Calculated properties

formula & case & functional & remark & result \\
\hline
a-In–Ga–Zn–O with cation ratio In:Ga:Zn = 1:3:2 & O atom (neighbours Ga at 1.85 Å (which has 4 O), Zn at 1.93 Å (4 O), In at 2.12 Å (4 O); 2.63 Å from the defect) at an O vacancy (charge +2; the missing O was bonded to 2 Ga; nearest metals Ga at 1.6 Å, Ga at 2.7 Å, Zn at 2.8 Å, Ga at 3.1 Å and In at 3.5 Å) & r2SCAN ΔSCF & not checked against measurements; a learned potential made the glass; includes a lasting rearrangement of the glass; without the cell's charged background, about 0.2 eV higher per unit of positive charge & O 1s binding energy relative to the average for oxygen in the defect-free film 0.04 eV \\
amorphous In₃GaZn₂O₈ capped with amorphous Al₂O₃ & O atom (bonded to 3 Al at 1.79 to 1.85 Å; 2.5 Å from the defect's centre; 5.3 Å into the amorphous Al2O3 from the other interface) at an O vacancy (charge 0; 5.2 Å into the amorphous Al2O3 from the interface) in a stack & HSE06 ΔSCF & atoms' shifts narrowly missed their lab check; one small model of the interface & O 1s binding energy shift relative to the average inside the defect-free amorphous Al₂O₃ 0.04 eV \\
a-In–Ga–Zn–O with cation ratio In:Ga:Zn = 1:4:1 & O atom (neighbours Ga at 1.85 Å (which has 4 O), Ga at 1.87 Å (4 O), Ga at 1.91 Å (5 O); 2.41 Å from the defect) at an O vacancy (charge +2; the missing O was bonded to 1 In and 3 Ga; nearest metals Ga at 2.1 Å, Ga at 2.2 Å, Ga at 2.3 Å, In at 2.5 Å and Ga at 3.1 Å) & r2SCAN ΔSCF & not checked against measurements; a learned potential made the glass; includes a lasting rearrangement of the glass; without the cell's charged background, about 0.2 eV higher per unit of positive charge & O 1s binding energy relative to the average for oxygen in the defect-free film 0.70 eV \\
bare amorphous Al2O3 & O atom (bonded to H and C, and to Al of the surface) of intact adsorbed EtOH, coverage 0.90 per nm² & HSE06 ΔSCF on r2SCAN+rVV10 geometries & not checked against measurements; one small patch, and a learned potential made the glass; at best metastable, as a reacted form is lower & ΔE_B(O 1s) relative to O bonded to H and C in gas-phase EtOH 1.78 eV \\
A-La₂O₃ & H–Zr complex (Hᵢ–Zr(La)), charge +2, on the O site with 4 La at 2.37 to 2.45 Å, atom: O with 1 H at 0.99 Å, 5 La at 2.54 to 2.96 Å and 2 O at 2.64 to 2.88 Å, 1.0 Å from the defect & HSE06 ΔSCF on r2SCAN geometries & such values missed their lab check & oxygen 1s core-electron binding energy minus its value at the same site in the defect-free lattice 2.46 eV; O 1s core-level shift with respect to the site-averaged pristine bulk value 2.19 eV \\
fluorine-terminated m-HfO₂(001) with a bridging F density of 7.6 nm⁻² & O atom (bonded to C, and to Hf of the surface; accepting an H bond from O) of intact adsorbed acetylacetone (enol), surface coverage 0.95 nm⁻² & HSE06 ΔSCF on r2SCAN+rVV10 geometries & not checked against measurements; one of several forms of this termination; the surface is metastable, as it has a lower form & O 1s XPS chemical shift from O bound to C in gas-phase acetylacetone (Hacac) 1.12 eV \\
glassy Ga₂O₃ & O atom (neighbours Ga at 1.88 Å (which has 4 O), Ga at 1.90 Å (4 O), Ga at 1.94 Å (4 O); 2.56 Å from the defect) at an O vacancy (charge 0; the missing O was bonded to 3 Ga; nearest metals Ga at 1.4 Å, Ga at 1.8 Å, Ga at 2.2 Å, Ga at 2.8 Å and Ga at 3.0 Å) & r2SCAN ΔSCF & not checked against measurements; a learned potential made the glass & O 1s binding energy relative to the average for oxygen in the defect-free film 0.73 eV \\
In-Ga-O in the amorphous phase (In:Ga at. ratio 2:1) & O atom (neighbours Ga at 1.84 Å (which has 4 O), Ga at 2.05 Å (5 O), In at 2.21 Å (6 O), In at 2.43 Å (6 O); 2.68 Å from the defect) at an O vacancy (charge 0; the missing O was bonded to 1 In and 2 Ga; nearest metals Ga at 1.5 Å, In at 2.1 Å, Ga at 2.1 Å, In at 3.0 Å and In at 3.5 Å) & LAK ΔSCF on r2SCAN geometries & not checked against measurements; a learned potential made the glass & O 1s binding energy relative to the average for oxygen in the defect-free film 0.68 eV \\
In-Zn-O in the amorphous phase (In:Zn at. ratio 2:1) & O atom (of those within 4 Å) whose 1s level changes most at an O vacancy (charge +2) & HSE06 ΔSCF on r2SCAN geometries & not checked against measurements; a learned potential made the glass; without the cell's charged background, about 0.2 eV higher per unit of positive charge; some sites aren't minima in HSE06; some sites include a lasting rearrangement of the glass & avg. ΔBE(O 1s) (35 sites, vs. mean O BE of the defect-free film) 0.25 eV; lowest O 1s core-level shift among 35 sites, relative to the mean O 1s binding energy of the defect-free film -1.02 eV; O 1s BE shift vs. the defect-free film's O mean (highest of 35 sites) 1.12 eV; O 1s XPS binding energy shift from the oxygen average of the defect-free film, mean of the 4 sites coordinated to 2 In and 1 Zn 0.00 eV; O 1s XPS binding energy shift from the oxygen average of the defect-free film, mean of the 3 sites coordinated to 2 In and 2 Zn 0.10 eV; O 1s BE shift vs. the defect-free film's O mean (average of the 4 sites with 3 In as bonded neighbors) 0.20 eV \\
rutile TiO₂ & vanadium substituting for Ti, charge +1, atom: O with 1 V at 1.76 Å and 2 Ti at 2.08 to 2.13 Å, 1.8 Å from the defect & HSE06 ΔSCF on r2SCAN geometries & such values missed their lab check & O 1s XPS chemical shift relative to the defect-free host 0.41 eV \\
In-Ga-O in the amorphous phase (In:Ga at. ratio 1:1) & O atom (neighbours Ga at 1.81 Å (which has 4 O), In at 2.07 Å (6 O), In at 2.17 Å (5 O)), pristine structure from quench run 5 & LAK ΔSCF on r2SCAN geometries & not checked against measurements; a learned potential made the glass & O 1s binding energy relative to the average for oxygen in the defect-free film -0.27 eV \\
amorphous In-Ga oxide (In:Ga = 1:5) & O atom (neighbours Ga at 1.86 Å (which has 4 O), Ga at 1.93 Å (5 O), In at 2.06 Å (5 O); 3.76 Å from the defect) at an O vacancy (charge 0; the missing O was bonded to 3 Ga; nearest metals Ga at 1.5 Å, Ga at 1.6 Å, Ga at 2.3 Å, In at 3.5 Å and Ga at 3.7 Å) & HSE06 ΔSCF on r2SCAN geometries & not checked against measurements; a learned potential made the glass & O 1s binding energy relative to the average for oxygen in the defect-free film -0.27 eV \\